Calculated properties

We ran r2SCAN, harmonic on Zr2Co3Ni4 (Fmmm) and found that its lowest optical phonon at Γ (negative if imaginary) by r2SCAN is 64 cm⁻¹, its highest phonon at Γ without the LO shift by r2SCAN is 377 cm⁻¹, its lowest phonon among the waves that double the cell (negative if imaginary) by r2SCAN is -45 cm⁻¹, its most imaginary phonon (negative, or 0 if there is none) by r2SCAN is -45 cm⁻¹ and its top of the phonon spectrum by r2SCAN is 377 cm⁻¹.
We ran r2SCAN on a monoclinic La₂Al₇(112̄) slab (C2/m) and found that its surface energy is 0.89 J/m².
We ran a hydrogen-like model (on r2SCAN's band mass) on the point defect Na_Zn in tetragonal CdZnSi₂As₄ (I4̄) (remark: a hydrogen-like estimate) and found that its defect's acceptor level, above the valence-band top is 0.03 eV and its defect's deepest level, from the nearer band edge is 0.03 eV.
We ran the study of doping limits (r2SCAN+rVV10, against HSE06's band edges) on orthorhombic Al₂SeO₆ (Pnnm) and found that its p-type doping limit above the valence-band top is 0.76 eV.
When tetragonal CrNi₆Sn (P4/mmm) is calculated with r2SCAN, the density is 9.25 g/cm³, the energy above competing phases is 30 meV/atom, the cohesive energy is 4.37 eV/atom and the states at Fermi level is 0.80 per eV per atom.
When Th7Os3 (P63mc) is calculated with r2SCAN, the density is 13.22 g/cm³, the energy above competing phases is -51 meV/atom, the cohesive energy is 6.94 eV/atom and the states at Fermi level is 0.93 per eV per atom.
When Zn15MoO16 (Cm) is calculated with r2SCAN, the volume is 12.1 Å³ per atom.
We ran r2SCAN on Co2O(AsO4) (I41/amd) and found that its density is 4.87 g/cm³, its energy above competing phases is 98 meV/atom, its cohesive energy is 4.55 eV/atom and its states at Fermi level is 0.16 per eV per atom.
When spinel silver molybdate is calculated with r2SCAN, the density is 6.20 g/cm³, the energy above competing phases is -24 meV/atom and the cohesive energy is 4.54 eV/atom. When it is measured, the density is 6.18 g/cm³ (cubic, 298 K).
When an orthorhombic Mg₂CdTeSe₂(110) slab (Cmc2₁) is calculated with r2SCAN (remark: on (110), next to Cd and Se), the barrier to splitting adsorbed H2 in r2SCAN is 1.55 eV, the barrier to splitting gaseous H2 in r2SCAN is 1.45 eV, the energy of H2's fragments side by side in r2SCAN is 1.33 eV and the transition-state energy for splitting H2 in r2SCAN is 1.45 eV.
When cubic SiAs₄Se₈ (F4̄3m) is calculated with HSE06, the calculated least direct gap is 1.75 eV.
When Na2MoO4 (Fd-3m) is calculated with r2SCAN, the depth of the self-trapped electron's level is 2.06 eV, the electron self-trapping energy is 0.94 eV and the depth of the level of an electron self-trapped on Mo is 2.06 eV.
When the (100) surface of ZrAu4 (Pnma) is calculated with r2SCAN, the surface energy is 1.26 J/m².
We ran G0W0 from r2SCAN, with the vacuum from r2SCAN on a (0001)-oriented surface of gurimite (barium orthovanadate) and found that its electron affinity by G0W0 at the most stable face is -0.28 eV and its ionisation energy by G0W0 at the most stable face is 5.87 eV.
We ran HSE06 on rhombohedral SrCa₂CdO₄ (R3̄m) and found that its calculated band gap is 4.01 eV.
We ran r2SCAN+rVV10 on monoclinic Ba₂GeTe₂Se₂ (P2₁/m) and found that its static permittivity that screens a point charge is 12.5.